Computed values

cubic CuPtScMg (F-43m); r2SCAN-L; volume: 16 Å³ per atom
tetragonal Hf3CO2 (I4/mmm); BEEF-vdW; volume: 12 Å³ per atom
hexagonal AlHfZr6 (P-6m2); rev-vdW-DF2; volume: 22 Å³ per atom
cubic AlAg2Li (Fm-3m), fixed YAg2Al cell; r2SCAN+SOC; density of states within about 0.2 eV of the Fermi energy: 0.311 states/eV per atom; average Fermi velocity: 11.45 10⁵ m/s
monoclinic GaIn3Te2S2 (Cm); MS0; effective mass of electrons: 0.21 m₀
rhombohedral IrTi3Ta2 (R-3m); HISS; volume: 17 Å³ per atom
orthorhombic PtCo5Mo2 (Amm2); DFT (PBEsol); volume: 12 Å³ per atom
cubic Ir4ZrHf3As4 (P-43m); r2SCAN0; computed energy gap: 1.4 eV
tetragonal Al4Ag2MoNb (P-4m2); HSE06 hybrid DFT; formation energy: -0.1 eV/atom
orthorhombic Y2CaO4 (Cmcm); PET-OMAD-S (machine-learned potential); orientation-averaged phonon thermal conductivity at room temperature: 4.178 W m⁻¹ K⁻¹; isotopically pure lattice thermal conductivity κ_pure at room temperature, averaged over x, y and z: 4.184 W m⁻¹ K⁻¹
zircon-type hafnium orthosilicate, at a pressure of 10 GPa; PBE0; computed minimum vertical band gap: 8.809 eV
orthorhombic Ni5Ag (Pmmm); r2SCAN meta-GGA; volume: 12 Å³ per atom
monoclinic AgSbS (C2/m), at a pressure of 4.5 GPa; revTPSS; volume: 21 Å³ per atom
YBS3 (C2/m), +1.5% biaxial strain in the (001) plane; HSE06 hybrid DFT; computed minimum vertical band gap: 2.544 eV; energy difference ΔE with respect to the unstrained lattice: 3.546 meV per atom; direction-averaged in-plane stress σip (positive for tension): 2.090 GPa
AlTa2C MAX phase (P63/mmc); LAK; density of states within about 0.2 eV of the Fermi energy: 0.299 states/eV per atom
rhombohedral Zn2CuLa (R3m); MACE-MPA-0 (machine-learned potential); volume: 21 Å³ per atom